Computed values

Formula; Space group; Case; Theory; Result
SiO2; C2/c; (001)-plane biaxial strain: -2.25%, cell clamped out of plane; Vashishta (force field); "energy relative to the unstrained cell 3.415 meV/atom; mean in-plane stress, positive in tension -1.770 GPa"
In2GaAs3; I-4m2; biaxially strained by -2.4% in the (001) plane; PET-OMat-S (machine-learned potential); "energy relative to the unstrained cell 7.893 meV/atom; mean in-plane stress, positive in tension -1.950 GPa"
MgAgAs-type LuAuSn; -; uniaxially strained by +0.8% along [001]; PET-OMAD-S (machine-learned potential); "energy relative to the unstrained cell 0.416 meV/atom; uniaxial stress, positive in tension 0.715 GPa"
tetragonal perovskite BaTiO3; -; +1% [001] uniaxial strain, lateral dimensions fixed; DFT-PBE; "energy relative to the unstrained cell 0.201 meV/atom; uniaxial stress, positive in tension 0.859 GPa"
wurtzite AlN; P63mc; +2% uniaxial strain along [11-20]; DFT (LDA); "energy relative to the unstrained cell 3.979 meV/atom; uniaxial stress, positive in tension 6.166 GPa"
InScZnO4; R3m; uniaxially strained by -2% along [11-20]; SevenNet-l3i5 (machine-learned potential); "energy relative to the unstrained cell 2.244 meV/atom; uniaxial stress, positive in tension -2.755 GPa"
ordered Ta0.6Nb0.4C; C2/m; uniaxially strained by +2% along [010]; PET-OMAD-S (machine-learned potential); "energy relative to the unstrained cell 4.189 meV/atom; uniaxial stress, positive in tension 6.304 GPa"
SiGe3O8; C2; +3% uniaxial strain along [100]; DFT-PBEsol; "energy relative to the unstrained cell 1.488 meV/atom; uniaxial stress, positive in tension 1.122 GPa"
TiTaGe2Si2; F222; +1.5% shear strain between [010] and [001]; PET-OMat-S (machine-learned potential); "energy relative to the unstrained cell 0.948 meV/atom; shear stress 1.302 GPa"
Hg4SeTe3; R3m; -4.5% biaxial strain in the (0001) plane, other dimensions held; MACE-MPA-0 (machine-learned potential); "energy relative to the unstrained cell 42.89 meV/atom; mean in-plane stress, positive in tension -4.686 GPa"
ordered CdS0.5Te0.5; P-4m2; biaxially strained by +1.5% in the (110) plane; WC; "energy relative to the unstrained cell 1.656 meV/atom; mean in-plane stress, positive in tension 0.571 GPa"
FeCoPtNi; Pmmm; biaxially strained by +0.75% in the (001) plane; EAM (force field); "energy relative to the unstrained cell 0.437 meV/atom; mean in-plane stress, positive in tension 0.800 GPa"
ordered AgTa0.5Nb0.5O3; R3; biaxially strained by -2% in the (11-20) plane; DFT-PBE; "energy relative to the unstrained cell 6.962 meV/atom; mean in-plane stress, positive in tension -4.567 GPa"
Pd2Au; Immm; under +6.75% shear between [100] and [010]; PET-MAD-S 1.6 (machine-learned potential); "energy relative to the unstrained cell 14.48 meV/atom; shear stress 4.359 GPa"
FePtGe2; P2_1; (001)-plane biaxial strain: +2.4%, cell clamped out of plane; PET-OMat-S (machine-learned potential); "energy relative to the unstrained cell 11.49 meV/atom; mean in-plane stress, positive in tension 4.787 GPa"
MnCoNi6; P4/mmm; -3% uniaxial strain along [001]; PET-OMat-S (machine-learned potential); "energy relative to the unstrained cell 4.302 meV/atom; uniaxial stress, positive in tension -3.993 GPa"